Computed values

Formula  System  Functional  Remark  s-orbital spin population in the atom's PAW sphere [electrons]
underdense amorphous InGaZnO$_4$ of density 4.75 g/cm³  H atom (neighbours Zn at 1.77 Å (which has 3 O), In at 1.88 Å (4 O); nearest O at 2.80 and 2.83 Å) at an O vacancy with one H 3.1 Å away (charge 0; as H on metal; the missing O was bonded to 1 In, 1 Ga and 1 Zn; the metals nearest to the vacant site are In at 1.7 Å, Zn at 2.2 Å, Zn at 3.2 Å, In at 3.4 Å and Ga at 3.4 Å)  LAK on r2SCAN geometries  a learned potential made the glass; this form is never the stable one in HSE06  0.006